Computed values

| compound | symmetry | case | method | remark | result |
|---|---|---|---|---|---|
| Ag1 O7 Sc1 V2 | No. 5 | neutral O vacancy (site 3 of 4), 33-atom supercell | HSE06 | - | calculated ε(lowest unoccupied) − ε(highest occupied) 1.552 eV; total spin magnetic moment of the cell 2 Bohr magnetons; highest spin magnetic moment among all atomic sites 0.757 Bohr magnetons |
| In3 Ir2 Ti3 | No. 189 | Nb atom occupying a Ti lattice site, 1 in every 9 substituted | MACE-MPA-0 (machine-learned potential) | - | substitution energy E_sub 0.70 eV |
| Ag1 Al3 Y2 Zn4 | No. 21 | Mg atom occupying a Zn lattice site (site 2 of 3), 1 in every 12 substituted | BEEF-vdW | doubtful: it includes the strain energy of another functional's geometry | substitution energy E_sub 0.52 eV |
| Fe3 Ge1 Sn1 | - | (10-11) slab, approximately 8 Å thick, indexed in the unit cell of the ordered structure | PBEsol+DMFT | - | calculated energy band gap 0.00 eV |
| Fe3 Ni5 | No. 160 | - | EAM (force field) | - | minimum optical phonon frequency ω_min at the Γ point (imaginary modes negative) 54.71 cm⁻¹ |
| Cd1 Pb3 S1 Se3 | No. 1 | Ag atom occupying a Cd lattice site, 1 in every 4 substituted | PET-OMat-S (machine-learned potential) | - | substitution energy E_sub 1.01 eV |
| Cs1 Sb1 Sn1 | No. 186 | (11-20)-oriented surface, film thickness 4.5 Å | r2SCAN | - | calculated energy band gap 0.99 eV |
| In2 Na2 S6 Si1 | No. 9 | neutral S self-interstitial, 44-atom supercell | HSE06 | - | largest atomic shift in the host crystal 0.626 Å |
| BaVO2H | P4/mmm | neutral Ba vacancy, 30-atom cell | PBEsol | - | DOS near EF (about ±0.4 eV) 0.382 states/eV per atom; spin polarization around the Fermi energy 61.64 %; total spin magnetic moment of the cell 9.668 Bohr magnetons; highest spin magnetic moment among all atomic sites 1.297 Bohr magnetons |
| I3 In1 Mn1 | No. 12 | - | optB88-vdW | not the ground state | me* 3.12 m_e |
| Hf1 Ir1 Ni1 | No. 11 | - | r2SCAN-L | - | calculated energy band gap 0.00 eV |
| Cu2 Y1 Zr3 | No. 99 | - | r2SCAN | - | DOS near EF (about ±0.4 eV) 0.871 states/eV per atom; Voigt–Reuss–Hill shear modulus 40.30 GPa; aggregate Young's modulus Y (VRH) 105.7 GPa; elastic constant C11 148.9 GPa; elastic constant C12 52.52 GPa; elastic constant C13 75.52 GPa |
| bcc Fe | No. 229 | substitutional Pd, with 12.5% palladium | r2SCAN | - | DOS near EF (about ±0.4 eV) 0.607 states/eV per atom; spin polarization around the Fermi energy -57.65 %; total spin magnetic moment of the cell 19.72 Bohr magnetons; highest spin magnetic moment among all atomic sites 2.959 Bohr magnetons |
| Al1 Pd2 | No. 62 | Mn atom occupying an Al lattice site, 1 in every 8 substituted | AM05 | doubtful: it includes the strain energy of another functional's geometry | substitution energy E_sub 1.99 eV |
| Mn2FeGe | F-43m | - | PET-OMat-S (machine-learned potential) | - | longitudinal wave velocity of the polycrystalline aggregate 6.435 km s⁻¹; isotropic aggregate VS 3.508 km s⁻¹; θD from elastic constants 514.4 K |
| Mg7 Sn1 | No. 139 | - | LDA | - | DOS near EF (about ±0.4 eV) 0.394 states/eV per atom |
| Ca4MgTe5 | R-3m | (11-20) surface, 8.8 Å film | HSEsol | - | calculated energy band gap 2.48 eV |
| Rh3 W1 | No. 221 | (111)-oriented surface, film thickness 11.0 Å | r2SCAN+SOC | - | calculated energy band gap 0.00 eV |
| Ba2 In2 O5 | No. 12 | (001)-oriented surface, film thickness 5.9 Å | optB86b-vdW | - | IP 5.12 eV |
| Sr3La4O9 | R3 | neutral Sr-on-La antisite (site 2 of 4), 32-atom cell, from the pure elements | PBEsol | - | formation enthalpy 3.48 eV |
| ordered PbS0.75Se0.25 | No. 59 | - | PBEsol | - | E_f -0.55 eV per atom |
| ordered Ga0.5Al0.5As0.25Sb0.75 | No. 8 | - | r2SCAN | - | DOS near EF (about ±0.4 eV) 0.043 states/eV per atom |
| TaNbC | Pmc21 | - | r2SCAN | - | volume 13.9 Å³ per atom |
| Al1 As7 Ga5 In1 | No. 160 | neutral As vacancy (site 4 of 7), vs. pure elements, 42 atoms/cell | PET-OMat-S (machine-learned potential) | doubtful: the cells may differ in a second way, such as a distortion that only some of them made, so their differences needn't come from the stated change | formation enthalpy 2.76 eV |
| Cu2 Ga1 Y2 | No. 15 | - | r2SCAN+SOC | - | calculated energy band gap 0.00 eV |
| Al4 O7 Sr1 | No. 15 | As atom occupying an O lattice site (site 1 of 4), 1 in every 28 substituted | PBEsol | - | substitution energy E_sub 7.54 eV |
| ordered Ta0.125Nb0.875As0.125P0.875 | No. 3 | neutral Nb vacancy (site 3 of 5), 32-atom supercell | r2SCAN | - | DOS near EF (about ±0.4 eV) 0.392 states/eV per atom |
| Sr2PtNSb | P4/mmm | - | r2SCAN-L | - | DOS near EF (about ±0.4 eV) 0.291 states/eV per atom |
| ordered Mg0.5Zn0.5S | No. 122 | - | GW (G₀W₀@r2SCAN) | - | calculated widest band gap in the vicinity of the Fermi level 4.209 eV; calculated ε(lowest unoccupied) − ε(highest occupied) 4.209 eV |
| Al3 Ir1 La1 | No. 107 | - | MACE-MPA-0 (machine-learned potential) | - | bulk modulus 83 GPa |
| Ag2 Mg1 Se4 Sn1 | No. 82 | Ga atom occupying a Sn lattice site, 1 in every 4 substituted | MACE-MPA-0 (machine-learned potential) | - | substitution energy E_sub -0.31 eV |
| Cd1 Pb2 Se3 | No. 164 | (10-10)-oriented surface, film thickness 14.6 Å | vdW-DF-C09 | doubtful: it includes the strain energy of another functional's geometry | γ_surf 0.65 J m-2 |